- orthorhombic Ag2Se: DFT (PBE) theoretical density 7.94 g/cm^3, energy relative to competing phases 25 meV atom⁻¹, cohesive energy (E_coh) 2.63 eV/atom, total density of states (TDOS) at E_F 0.03 per eV per atom; vs expt.: density = 8.216 g/cm³ (288 K), cohesive energy = 2.91 eV per atom (heats of formation)
- rhombohedral ScF3 (No. 167): DFT (r2SCAN) theoretical density 2.64 g/cm^3, cohesive energy (E_coh) 5.92 eV/atom; vs expt.: density = 2.62 g/cm³; ScF3 (Pm-3m): cohesive energy = 5.86 eV per atom (heats of formation)
- hexagonal NbFeSb (No. 186): DFT (r2SCAN) theoretical density 8.66 g/cm^3, energy relative to competing phases 215 meV atom⁻¹, cohesive energy (E_coh) 4.59 eV/atom, total density of states (TDOS) at E_F 0.00 per eV per atom
- spinel MgSc2Se4 (No. 227): DFT (PBE) theoretical density 4.03 g/cm^3, energy relative to competing phases 4 meV atom⁻¹, cohesive energy (E_coh) 4.47 eV/atom
- tetragonal Cs2PtBr5 (No. 123), NSP calculation: r²SCAN+rVV10 theoretical density 4.88 g/cm^3, cohesive energy (E_coh) 3.15 eV/atom, total density of states (TDOS) at E_F 0.055 per eV per atom
- cubic Rb2LiAlF6 (No. 225): DFT (PBE) theoretical density 3.79 g/cm^3, energy relative to competing phases 17 meV atom⁻¹, cohesive energy (E_coh) 4.51 eV/atom
- rhombohedral La3SbO3F3 (No. 160): r²SCAN+rVV10 theoretical density 5.98 g/cm^3, energy relative to competing phases 41 meV atom⁻¹, cohesive energy (E_coh) 6.41 eV/atom
- L21 Rh2NiSn, NSP calculation: DFT (r2SCAN) theoretical density 11.05 g/cm^3, cohesive energy (E_coh) 4.93 eV/atom, total density of states (TDOS) at E_F 2.02 per eV per atom